Simulation summary

compound  space group  system  theory  remark  γ_surf [J/m²]
Fe8Zn(001)  I4/mmm  -  DFT (r2SCAN)  -  2.24
farringtonite tribasic magnesium phosphate(031)  -  -  DFT (r2SCAN)  -  0.97
La7Ti8MoSb8O48(0001)  P312  -  DFT (r2SCAN)  -  1.19
Sr3Au2Zn3(021)  Cmcm  -  DFT (r2SCAN)  -  0.63
LaPdBi(100)  F-43m  -  DFT (r2SCAN)  -  0.82
Y3GaO6(221)  Cmc2_1  -  DFT (r2SCAN)  may be polar  1.26
Ti3MoRe2  Cmmm  (120) surface  DFT (r2SCAN)  -  2.68
NaCu6In6(110)  Immm  -  DFT (r2SCAN)  -  0.77